With DFT (r2SCAN), we obtain for barium vanadium trisulfide (space group Cmc2_1) an average Ba Bader charge of 1.56 e, an average V Bader charge of 1.56 e and an average S Bader charge of -1.04 e.